Computed values

## CaMn2Si2 (I4/mmm)
r²SCAN results
misfit strain for the best symmetry-preserving match to Fe(001): 1.2 %
minimum coincidence cell area A_min on Fe(001) (misfit ≤ 2%): 16 Å²
in-plane strain for the best simple symmetry-conserving match to the iron (001) substrate: 1.2 %
epitaxial strain on Fe(001) (best simple match): 1.2 %

## La2Mn2Si2O (P4_2/nmc)
r²SCAN results
volume per atom: 20.0 Å³ per atom

## cubic thallium manganese chloride
r2SCAN+U results
in-plane strain for the best simple symmetry-conserving match to the nickel (001) substrate: 2.2 %

## CsCo2Se2 (I4/mmm)
r²SCAN results
E_f: -0.60 eV per atom